DFT results

| Crystal | System | Method | Remark | Result |
|---|---|---|---|---|
| Ge(111) with one H on every top Ge atom after H→I exchange of 4.8 per nm² | 1.25 nm² supercell | r2SCAN+rVV10 | this method missed its lab check on level shifts | slab VBM vs. vacuum -5.16 eV; conduction band edge position of the slab vs. vacuum -4.50 eV |
| OH-terminated α-cristobalite SiO2(101) with 4.9 OH nm⁻² as single silanols | reaction O-H* + SiH3(NMe2) → O-SiH3* + HNMe2 (first ligand exchange), cell area 1.63 nm² | r2SCAN+rVV10 | - | slab HOMO energy vs. vacuum after reaction (any gas-phase product removed) -7.95 eV; position of the reacted slab's lowest empty electronic state relative to E_vac after release of any product gas -1.44 eV; reaction-induced change in the cell's outward surface dipole, with any gaseous byproduct removed, relative to the surface before the step 0.21 e Å |
| Si(111) with one H on every top Si atom after H→I exchange of 2.6 per nm² | 1.15 nm² supercell | HSE06//r2SCAN+rVV10 | r2SCAN+rVV10 missed its lab check on level shifts | slab VBM vs. vacuum -5.59 eV; conduction band edge position of the slab vs. vacuum -3.88 eV |
| non-crystalline Si3N4 with 4.3 surface NH2 and 4.3 surface NH per square nanometer | inhibitor layer of HCOOH (bound by HCOOH + NH2* → CHO2* + NH3), lateral cell area 1.16 nm², 0.9 molecules per square nanometre | r2SCAN+rVV10 | one patch of a glass that a learned potential made; the slab has a lower form | HOMO level of the slab relative to vacuum -4.72 eV; E_LUMO of the slab relative to E_vac -0.93 eV |
| initially bare monoclinic HfO2 (-111) surface after exchanging 1.5 O nm⁻² for 2 F apiece | 1.31 nm² supercell | r2SCAN+rVV10 | - | slab VBM vs. vacuum -6.96 eV; conduction band edge position of the slab vs. vacuum -2.47 eV |
| amorphous Al2O3 with 7.2 OH per nm² | inhibitor layer of hexafluoroacetylacetone (enol) (bound by Hhfac + OH* → C5HO2F6* + H2O), 1.11 nm² cell, 0.9 molecules per nm² | r2SCAN+rVV10 | one patch of a glass that a learned potential made; the slab has a lower form | HOMO level of the slab relative to vacuum -6.59 eV; E_LUMO of the slab relative to E_vac -3.50 eV |